{"compound": "gas-phase negative ion formation via e⁻ + MnI(CO)₅ → Mn(CO)₅⁻ + I", "method": "B2GP-PLYP-D3(BJ)//ωB97X-D3(BJ)", "remark": "not checked against measurements; the double hybrid and the other functionals disagree", "reaction threshold energy from thermochemistry at 0 K [eV]": -1.90}
{"compound": "β-Si₃N₄(0001) with 6.0 NH₂/nm² and 6.0 NH/nm²", "system": "band of the antisymmetric Mo-F stretch of F bonded to Mo (2 modes per cell) at the reacting site after the step N-MoF5* + N2H4 → N-MoF4(NHNH2)* + HF (earlier: MoF6 binds at N-H and loses F as HF; one surface proton had also moved), simulation cell of 1.5 nm²", "method": "PBEsol", "remark": "not checked against measurements; the product may have lower forms; less sure, as it couples to atoms that were held", "infrared band strength per cell for out-of-plane polarisation [km/mol]": 90}
{"compound": "low-density a-InGaZnO₄ model with ρ = 5.24 g·cm⁻³", "system": "O atom (bonded to 2 In and 1 Ga at 1.84 to 2.11 Å), defect-free, melt-quenched sample 5", "method": "r2SCAN", "remark": "such values missed their lab check; a learned potential made the glass", "¹⁷O QCC (C_Q) [MHz]": 4.87, "quadrupolar asymmetry": 0.29}
{"compound": "a-GaZnO (Ga:Zn = 1:1)", "system": "O atom (bonded to 2 Ga and 1 Zn at 1.83 to 1.93 Å), defect-free, melt-quenched sample 1", "method": "LAK on r²SCAN geometries", "remark": "such values missed their lab check; a learned potential made the glass", "¹⁷O QCC (C_Q) [MHz]": 4.87}
{"compound": "monoclinic (P21/c) ZrO2 with La on 6.25% of the cation sites and F on 3.12% of the anion sites", "system": "stress-free, one quasi-random Zr30La2O62F2 cell", "method": "PBEsol", "remark": "not checked against measurements", "minimum pseudocubic lattice parameter [Å]": 5.177, "intermediate pseudocubic lattice constant [Å]": 5.246, "max(apc, bpc, cpc) [Å]": 5.326}
{"compound": "V_O filled by one H in amorphous In-Ga-O, In:Ga = 2:1", "system": "averaged over sites", "method": "r2SCAN", "remark": "a learned potential made the glass; not checked against measurements", "reaction energy per H for filling the vacancy from H₂ gas (negative = favorable), charge state 0 when empty and +1 when filled, Fermi level at the CBM [eV]": -0.83, "reaction energy per H for filling the vacancy from H₂ gas (negative = favorable), charge state +2 when empty and +1 when filled, Fermi level at the CBM [eV]": 0.19}
{"compound": "Pd₂Al₃", "space_group": "P3̄m1", "system": "interstitial Pd (Pdᵢ), non-split, open-site interstitial, lowest E_f of those found", "method": "r²SCAN + dilute-defect thermodynamics with r²SCAN vibrations", "remark": "not checked against measurements", "log₁₀ of the thermal-equilibrium defect concentration per lattice site at 400 °C at exact stoichiometry": -3.9, "lg cd at thermal equilibrium, 400 °C, +0.2 at.% Al off stoichiometry, cd per lattice site": -4.9, "lg cd at thermal equilibrium, 400 °C, +0.2 at.% Pd off stoichiometry, cd per lattice site": -2.5}
{"compound": "an NbOI2-type monolayer of NbOBr2", "system": "uniform polarization reversal at fixed lattice", "method": "r²SCAN+rVV10", "remark": "not checked against measurements", "switching barrier [meV per 8-atom cell]": 16.34}
{"compound": "In₃AlAs₄", "space_group": "P4̄3m", "system": "N interstitial (Nᵢ), atomically ordered alloy", "method": "r²SCAN+rVV10 with HSE06 band edges", "remark": "a lower state may be missing", "highest stable charge state [e]": 1}
{"compound": "amorphous Al₂O₃ surface bearing 7.2 OH per square nanometre", "system": "etch step *Al + *OH + HF(g) + H2O(g) → *Al-F + H2O(g) + H2O(g) (HF turning OH into H2O, with H2O as the proton's relay), cell area 1.11 nm²", "method": "HSE06-D3(BJ)//r²SCAN+rVV10", "remark": "not checked against measurements; one patch of a glass that a learned potential made; the surface is metastable, as it has a lower form", "initial-state coadsorption energy E_coads for both molecules (negative values indicate binding) [eV]": -1.50, "net reaction energy including product desorption, relative to the separated reactants [eV]": -0.48, "reaction energy ΔE = E(separated products) − E(separated reactants), best site found [eV]": -0.69, "energy of reaction from the isolated reactants to the adsorbed products, without desorption [eV]": -1.47}
{"compound": "gaseous In(iBu)", "system": "name: isobutylindium", "method": "ωB97M-V//ωB97X-D3(BJ)", "remark": "not checked against measurements", "EA (adiabatic) [eV]": 0.19}
{"compound": "an antiparallel bilayer of ZrSe2 midway between AbC AcB and AbC BaC stacking", "system": "under a vertical pressure of 2 GPa, sites lettered from the bottom, anions in capitals", "method": "optB86b-vdW", "remark": "not checked against measurements; sensitive to the choice of valence shells", "energy (enthalpy) change on going from AbC AcB to this stacking [meV per unit cell]": 24.88, "van der Waals gap (distance between facing atomic planes) [Å]": 2.923}
{"compound": "aqueous-phase [TaO(C₆H₄O₂)(OH)₂(H₂O)]−", "system": "octahedral, singlet, ligand bound by 2 phenolic O; ligand, in any protonation state: catecholate", "method": "B3LYP-D4/C-PCM with 12 explicit outer waters", "mean bond length from Ta to the ligand's phenolic O [Å]": 2.092, "average Ta–O(oxo) bond length [Å]": 1.794, "average Ta–O(hydroxide) bond length [Å]": 1.962, "average Ta–Ow bond distance [Å]": 2.405, "nHB donated to outer-shell waters": 4, "count of accepted hydrogen bonds from outer-sphere water": 6}
{"compound": "bare Ru(0001)", "system": "surface Ru atom (bonded to 9 Ru, and to Cl and Ta of the adsorbate; 0.1 Å above the adsorbate-free surface's top heavy atom; one of 2 alike) beside intact adsorbed TaCl5, coverage 0.99 per nm²", "method": "PBEsol ΔSCF on r²SCAN+rVV10 geometries", "remark": "its lab check passed, but had no case like this", "EB(Ru 3d5/2) (EF = 0, calibrated to one experimental line) [eV]": 279.79, "ΔEB(Ru 3d5/2) relative to the substrate line [eV]": -0.20}
{"compound": "Si replacing Hf in the W(110) / a-HfO₂ / W(110) stack with 6.2 O atoms per nm² in excess", "system": "interface #1, 3.2 Å from the electrode's outermost atomic layer, in amorphous HfO₂, CN = 7 (O), 8.8×10¹³/cm²", "method": "HSE06", "remark": "one site in one model", "change in the electrode's Bader electron count caused by the defect": 0.14, "Bader charge on Si [e]": 3.29}
{"compound": "bare TiN(100)", "system": "bis(ethylcyclopentadienyl)ruthenium adsorbed on a full inhibitor layer of N,N-dimethylaniline (bound by PhNMe2 → C8H10N* + ½ H2; 2.2 per nm²), 1.78 nm² cell, gas at 10 Pa", "method": "transition-state theory on rev-vdW-DF2//r²SCAN+rVV10", "remark": "not checked against measurements; its electronic state is in doubt; with estimated vibrations", "lg θeq for molecular adsorption at 250 °C, with no reactions considered": -8.6}
{"compound": "ZrCl(NH₂)₂⁺ + NH₂ + 2e⁻ channel in electron ionization of gas-phase ZrCl(NH₂)₃", "method": "r²SCAN-D4//ωB97X-D3(BJ)", "remark": "not checked against measurements", "reaction threshold energy from thermochemistry at 0 K [eV]": 10.47}
{"compound": "α-cristobalite SiO2(101) with 4.9 single silanols per nm²", "system": "O atom (bonded to C and Al; accepting an H bond from O; one of 2 alike) of intact adsorbed Al(OiPr)3, coverage 0.61 per nm²", "method": "r²SCAN on r²SCAN+rVV10 geometries", "ground-state QTAIM charge of O [e]": -1.37, "Bader charge of O with the core hole (hole charge included) [e]": -0.77, "adsorbate's uptake of Bader electrons in response to core ionisation (overstates the charge transfer)": 0.09, "peak-to-peak variation of the initial-state oxygen 1s shift among like atoms [eV]": 0.15}
{"compound": "inward diffusion of N at the Si-terminated NiSi2(111) surface", "system": "2.0 N atoms/nm², from its most stable site up to 2.58 Å deep to that 2.58 to 5.16 Å deep", "method": "BEEF-vdW + harmonic transition-state theory on rescaled rev-vdW-DF2 geometries and vibrations", "remark": "not checked against measurements; a whole plane shifted sideways, so it may depend on the slab's size", "rate constant at 200 °C expressed as log₁₀(k/s⁻¹)": 6.0, "rate constant at 300 °C expressed as log₁₀(k/s⁻¹)": 7.2, "rate constant at 400 °C expressed as log₁₀(k/s⁻¹)": 8.1}
{"compound": "bare W(110)", "system": "reaction [C2H5O]* + Mo(PhEt)2 → [C2H5O]Mo(PhEt)* + PhEt (Mo(PhEt)2 = bis(ethylbenzene)molybdenum) at a full inhibitor layer of ethanol (bound by EtOH → C2H5O* + ½ H2; 6.7 per nm²), less one molecule per cell,, 1.48 nm² cell", "method": "r²SCAN+rVV10", "remark": "not checked against measurements; from a constrained structure, not a true saddle; the reference layer relaxed to a lower form", "apparent activation energy relative to the separated reactants [eV]": 2.45, "ΔE‡ (from the adsorbed state) [eV]": 2.97}
{"compound": "monoclinic HfO₂", "system": "Ru substitutional on Hf (Ru_Hf), charge +1, spin 3/2, about C1 symmetry, nucleus: O with 1 Ru at 2.06 Å and 3 Hf at 2.20 to 2.43 Å, 2.06 Å from the atom with the most spin", "method": "HSE06", "¹⁷O HFC principal value Aii (lowest in magnitude) [MHz]": 2.31, "¹⁷O principal hyperfine coupling constant (middle by magnitude) [MHz]": -6.04, "¹⁷O A-tensor eigenvalue of largest magnitude [MHz]": -8.32, "core contribution to the ¹⁷O Fermi contact term [MHz]": 3.72}
{"compound": "wurtzite GaN", "space_group": "P63mc", "system": "interstitial Ir, in its lowest form at each charge", "method": "HSE06", "remark": "not checked against measurements", "lowest eigenvalue of the elastic dipole tensor in charge state 0 (positive for lattice expansion) [eV]": 24.0, "intermediate principal elastic dipole component, charge 0 (sign convention: positive = expansive) [eV]": 27.8, "maximum eigenvalue of the elastic dipole tensor Pij for q = 0 (positive = expansive) [eV]": 33.7}
{"compound": "clean Si(100)-p(2×2) surface with asymmetric dimers", "system": "Si atom (in C2H6ClSi; bonded to 2 C and Cl, and to Si of the surface) of reacted SiMe2Cl2 (split into C2H6ClSi (on Si) and Cl (on Si)), adsorbed at a surface density of 0.85 × 10¹⁴ per cm²", "method": "PBEsol ΔSCF on r²SCAN+rVV10 geometries", "remark": "its lab check passed, but had no case like this; other products may be lower", "Si 2p3/2 core ionization energy (relative to the vacuum level of the surface with no adsorbate, calibrated using one experimental peak) [eV]": 105.72, "ΔEB(Si 2p3/2) relative to the substrate line [eV]": 1.38}
{"compound": "gaseous RhS2", "system": "name: rhodium disulfide", "method": "B2GP-PLYP-D3(BJ)//ωB97X-D3(BJ)", "remark": "not checked against measurements; a ground state's spin is unsure; a species has a lower, rearranged form; lacks the spin-orbit correction", "vertical IP [eV]": 9.37, "EA (adiabatic) [eV]": 2.80}